Simulation summary

Ga6P4SbAs (space group Cm, monoclinic) | GGA-PBE | orientationally averaged effective hole mass (harmonic average) 0.159 m₀
KMgNiO6I (space group P312, trigonal) | PBEsol+U | magnetic moment 0.20 μB per atom